Simulation summary

Crystal; Case; Theory; Remark; Result
clean α-Al₂O₃(0001) slab; "surface Al atom (bonded to 3 O, and to N of the adsorbate; 0.3 Å above the adsorbate-free surface's top heavy atom; one of 2 alike) beside intact adsorbed ZrCp(NMe2)3, coverage 0.73 per nm²"; HSE06 ΔSCF on r2SCAN+rVV10 geometries; "its lab check passed, but had no case like this; partly dissociated, with a bond stretched by over 18%; at best metastable, as a reacted form is lower"; Al 2p3/2 chemical shift referenced to the substrate's own Al 2p3/2 line -0.57 eV
bare NiAl(110); Al atom (bonded to 3 C, and to 2 Ni and Al of the surface) of intact adsorbed AlEt3, coverage 1.08 per nm²; r2SCAN ΔSCF on r2SCAN+rVV10 geometries; not checked against measurements; "core-level Al 2p3/2 binding-energy shift (relative to Al bonded to 3 C in gaseous AlEt3, after adding the adsorbate-free surface's work function) -1.79 eV; initial-state part of the Al 2p3/2 shift (relative to Al bonded to 3 C in gaseous AlEt3, after adding the adsorbate-free surface's work function) 0.83 eV; final-state (screening) part of the Al 2p3/2 shift (relative to Al bonded to 3 C in gaseous AlEt3, after adding the adsorbate-free surface's work function) -2.62 eV"
bare (110) face of RuAl; "surface Al atom (bonded to 6 Ru and Al, and to F of the adsorbate; 0.1 Å above the adsorbate-free surface's top heavy atom) beside reacted WF6 (split into F4W (on Al and Ru) and 2 × F (on Al and Ru)), coverage 1.00 per nm²"; RPBE ΔSCF on r2SCAN+rVV10 geometries; "its lab check passed, but had no case like this; other products may be lower"; Al 2p3/2 chemical shift referenced to the substrate's own Al 2p3/2 line 0.80 eV